Computed values

- cubic perovskite CaMnO3: PW91 (remark: not the ground state) density of electronic states g(E) within roughly 0.2 eV on either side of the Fermi level 0.176 states/eV per atom, spin polarization near E_F 96.71 %, largest atomic spin magnetic moment 2.560 μ_B [experiment: CaMnO3 (orthorhombic perovskite, Pnma): ordered moment 2.75 μB (for Mn)]
- TiAlN [I-4m2]: PBE density of electronic states g(E) within roughly 0.2 eV on either side of the Fermi level 0.688 states/eV per atom, orientationally averaged unscreened plasma frequency 3.085 eV, unscreened plasma energy in the basal plane 3.370 eV, Drude ħω_p (c-axis component) 2.414 eV, ⟨ρλ⟩ (orientational average) 13.15 10⁻¹⁶ Ω m², ρλ figure of merit for basal-plane transport 10.46 10⁻¹⁶ Ω m²
- LiLaVAs2 [Pmmm]: rSCAN density of electronic states g(E) within roughly 0.2 eV on either side of the Fermi level 0.468 states/eV per atom, spin polarization near E_F 21.26 %, largest atomic spin magnetic moment 2.214 μ_B
- ordered Hf0.4Ti0.6N [I4/mmm], uniaxial strain ∥ [100]: +2.25%: r²SCAN density of electronic states g(E) within roughly 0.2 eV on either side of the Fermi level 0.370 states/eV per atom
- Pt3PdGe2Si2 [Pm], +0.8% uniaxial strain along [001]: MS2 density of electronic states g(E) within roughly 0.2 eV on either side of the Fermi level 0.251 states/eV per atom
- InSe [Fm-3m], lattice fixed to that of InTe: r²SCAN density of electronic states g(E) within roughly 0.2 eV on either side of the Fermi level 0.595 states/eV per atom, average Fermi velocity 6.976 10⁵ m/s
- Si2CGe [Cm], (001)-plane biaxial strain: -1%: r²SCAN density of electronic states g(E) within roughly 0.2 eV on either side of the Fermi level 0.330 states/eV per atom
- ordered Zr0.5Ti0.5N [R-3m], (0001)-plane biaxial strain: +1%: LAK density of electronic states g(E) within roughly 0.2 eV on either side of the Fermi level 0.373 states/eV per atom
- WNbMo2 [C2/m], lattice fixed to that of TaNbMo2: PBEsol density of electronic states g(E) within roughly 0.2 eV on either side of the Fermi level 0.454 states/eV per atom, average Fermi velocity 7.278 10⁵ m/s, orientationally averaged unscreened plasma frequency 7.294 eV, ⟨ρλ⟩ (orientational average) 8.351 10⁻¹⁶ Ω m²
- In2BNAs2 [P3m1], at a pressure of 4.5 GPa: PBE density of electronic states g(E) within roughly 0.2 eV on either side of the Fermi level 0.333 states/eV per atom
- EuSnN2 [P3m1], (0001)-plane biaxial strain: +0.8%: PBEsol (remark: doubtful: the average over energy may be far from the value at the Fermi level itself, and can even change the other way) density of electronic states g(E) within roughly 0.2 eV on either side of the Fermi level 1.072 states/eV per atom
- Zr2Nb2WRe [C2/m]: PBE density of electronic states g(E) within roughly 0.2 eV on either side of the Fermi level 0.642 states/eV per atom
- SbTe3 [R3m]: PBE density of electronic states g(E) within roughly 0.2 eV on either side of the Fermi level 0.620 states/eV per atom, average Fermi velocity 7.817 10⁵ m/s
- V6GaSi [Pm-3], (001)-plane biaxial strain: -3%: PBE density of electronic states g(E) within roughly 0.2 eV on either side of the Fermi level 1.293 states/eV per atom
- ZrNb2N3 [P-3m1]: PBE density of electronic states g(E) within roughly 0.2 eV on either side of the Fermi level 0.408 states/eV per atom
- Nb4CN2 [I4/mmm]: PBEsol density of electronic states g(E) within roughly 0.2 eV on either side of the Fermi level 0.469 states/eV per atom
- BaPd2As2 [C2/m]: PBE density of electronic states g(E) within roughly 0.2 eV on either side of the Fermi level 0.478 states/eV per atom
- RuNiAl2 [P4/mmm], +3% shear strain between [100] and [001]: revPBE density of electronic states g(E) within roughly 0.2 eV on either side of the Fermi level 0.344 states/eV per atom, average Fermi velocity 5.321 10⁵ m/s
- MoPAs [Cmc21], uniaxial strain ∥ [100]: +1.2%: r²SCAN density of electronic states g(E) within roughly 0.2 eV on either side of the Fermi level 0.170 states/eV per atom, strain energy per atom 1.701 meV/atom, uniaxial normal stress (compression negative) 2.841 GPa
- CdGeNBi [P3m1], at a pressure of 2 GPa: r²SCAN density of electronic states g(E) within roughly 0.2 eV on either side of the Fermi level 0.138 states/eV per atom
- MnFe2Pt [P3m1], lattice fixed to that of MnFe2Co: WC (remark: doubtful) density of electronic states g(E) within roughly 0.2 eV on either side of the Fermi level 0.988 states/eV per atom, average Fermi velocity 3.522 10⁵ m/s
- CrNiTe2 [P-3m1]: r²SCAN (remark: doubtful) density of electronic states g(E) within roughly 0.2 eV on either side of the Fermi level 0.446 states/eV per atom, average Fermi velocity 4.255 10⁵ m/s, spin polarization near E_F 42.36 %, largest atomic spin magnetic moment 3.264 μ_B
- TiTa3Nb2C3 [Cm], (001)-plane biaxial strain: +2%: PBEsol density of electronic states g(E) within roughly 0.2 eV on either side of the Fermi level 0.468 states/eV per atom, strain energy per atom 14.49 meV/atom, ⟨σ_∥⟩ (tension positive) 8.336 GPa
- Lu2AgTl [Fm-3m]: optB88-vdW density of electronic states g(E) within roughly 0.2 eV on either side of the Fermi level 0.699 states/eV per atom, average Fermi velocity 2.876 10⁵ m/s
- Hf2Si2PBr [P4mm]: PBE (remark: doubtful) density of electronic states g(E) within roughly 0.2 eV on either side of the Fermi level 0.145 states/eV per atom
- PtNi3Ge4 [Pm], lattice fixed to that of PtNi3Si4: r2SCAN+rVV10 density of electronic states g(E) within roughly 0.2 eV on either side of the Fermi level 0.258 states/eV per atom
- NbWSe2S2 [P3m1]: r2SCAN+rVV10 density of electronic states g(E) within roughly 0.2 eV on either side of the Fermi level 0.448 states/eV per atom
- NbTa2 [P-3m1]: PBEsol density of electronic states g(E) within roughly 0.2 eV on either side of the Fermi level 1.298 states/eV per atom, average Fermi velocity 3.925 10⁵ m/s
- Fe6CoNi [Amm2]: PBEsol density of electronic states g(E) within roughly 0.2 eV on either side of the Fermi level 1.023 states/eV per atom, spin polarization near E_F -32.74 %, largest atomic spin magnetic moment 2.488 μ_B
- rock-salt TiN [Fm-3m], -0.75% uniaxial strain along [110]: PBE density of electronic states g(E) within roughly 0.2 eV on either side of the Fermi level 0.423 states/eV per atom, average Fermi velocity 7.022 10⁵ m/s, strain energy per atom 0.876 meV/atom, uniaxial normal stress (compression negative) -3.347 GPa
- 9R Li: PBEsol density of electronic states g(E) within roughly 0.2 eV on either side of the Fermi level 0.496 states/eV per atom, average Fermi velocity 7.673 10⁵ m/s
- Hf2NbN3 [P-3m1]: rSCAN density of electronic states g(E) within roughly 0.2 eV on either side of the Fermi level 0.325 states/eV per atom